DFT (r2SCAN) run on trigonal CuScS2 (copper scandium sulfide) (P3m1, #156) finished: hydrostatic piezoelectric coefficient = 1.4 pC/N, least principal strain coefficient in a field along the polar axis = 0.1 pC/N, largest piezoelectric shear coefficient = 9.1 pC/N, largest coupling of a shear thickness vibration = 1.9 %
a calculation of the electrons' pair interaction (RPA screening on LDA's bands, with Morel-Anderson retardation) run on BeB2 (P6/mmm) finished: Coulomb repulsion μ* for phonons of 25 meV = 0.09
the Bethe-Salpeter equation (on r²SCAN's bands) run on triclinic Li4Sc2Si2O9 (P1, #1) finished: binding energy of the lowest singlet exciton by the Bethe-Salpeter equation = 1.421 eV, separation of the lowest singlet from the first that isn't dark = 0.000 meV, height of the lowest singlet exciton above the lowest triplet = 151.5 meV
DFT (r2SCAN) run on Cu2GaBSe4 (I-4) finished: net magnetic moment = 0.0 μB per atom
DFT (r2SCAN) run on trigonal K2ZrV2O8 (potassium zirconium vanadium oxide) (P-3, #147) finished: density-of-states mass of the electrons = 4.72 mₑ, electron mass in the lightest direction = 1.70 mₑ, electron mass in the heaviest direction = 22.52 mₑ, electrons' distance to the next band at their edge = 0.00 eV, density-of-states mass of the holes = 20.69 mₑ, hole mass in the lightest direction = 10.91 mₑ
r²SCAN, harmonic run on cubic Cs2TlIrBr6 (cesium thallium iridium bromide) (Fm-3m, #225), element: Cs finished: root-mean-square displacement of Cs along one axis at 298 K by r2SCAN = 0.215 Å
r²SCAN+rVV10 with independent particles and r²SCAN+rVV10's gap run on vacancy-ordered double perovskite rubidium hexaiodoplatinate(IV) finished: electronic permittivity by independent particles = 6.70, spread of the onset of absorption between polarisations = 0.00 eV
hybrid DFT (HSE06) run on cubic LiTl2InF6 (lithium thallium indium fluoride) (Fm-3m, #225) finished: electronic permittivity = 2.85, lowest optical vibration at Γ = 48 cm⁻¹, highest vibration at Γ, with the longitudinal shift = 479 cm⁻¹
DFT (r2SCAN) run on orthorhombic La3InO6 (lanthanum indium oxide) (Cmc2_1, #36) finished: static dielectric constant = 18
DFT (r2SCAN) run on cubic intermetallic TiPt2Al3 (Pn-3m, #224) finished: volume = 18 Å³ per atom
DFT (r2SCAN) run on cubic intermetallic Pd2NbIn (Fm-3m, #225) finished: formation energy = -0.4 eV per atom
DFT (r2SCAN) run on hexagonal LuAlCO (P6_3mc, #186) finished: volume = 13 Å³ per atom
r²SCAN+rVV10 run on trigonal MoHg5Se2 (molybdenum mercury selenide) (P-3m1, #164) finished: formation energy = -0.3 eV per atom
r²SCAN+rVV10 run on scacchite (MnCl2) (R-3m) finished: hole mass in the heaviest direction = 3.58 mₑ, holes' distance to the next band at their edge = 0.00 eV, electrons' least distance to the next band, among the states near their edge = 0.00 eV, holes' least distance to the next band, among the states near their edge = 0.00 eV
r²SCAN, with a core hole run on Na3As-type trilithium phosphide, element: Li finished: mean Li 1s binding energy with a core hole = 54.47 eV, range of the Li 1s binding energies over the sites = 0.31 eV
DFT (r2SCAN) run on monoclinic LaCoN3 (lanthanum cobalt nitride) (C2/m, #12) finished: density = 5.07 g/cm³, energy above competing phases = 36 meV/atom, cohesive energy = 5.21 eV/atom